Calculations on ZnSb2F12 [R-3, #148] with r2SCAN+rVV10 yield a volume per atom of 12.8 A^3/atom.
Calculations on rhodium thallium boride (Rh3TlB) [Pm-3m, #221] with GGA-PBE yield a volume per atom of 14.5 A^3/atom.
With r²SCAN, we obtain for magnesium zirconium arsenide (MgZr2As3) [Immm, #71] a volume per atom of 20.5 A^3/atom.
With r²SCAN, we obtain for NaErSe2 [R-3m] a volume per atom of 25.0 A^3/atom.
Calculations on TlInF6 [R-3] with r2SCAN+rVV10 yield a volume per atom of 14.4 A^3/atom.
Calculations on strontium nickel oxide (Sr2NiO4) [I4/mmm, #139] with r2SCAN+U yield a volume per atom of 12.9 A^3/atom.
Calculations on Hf2Ga2C [P-3m1] with r²SCAN yield a volume per atom of 16.2 A^3/atom.
With r²SCAN, we obtain for SrNi2B2C [I4/mmm] a volume per atom of 11.6 A^3/atom.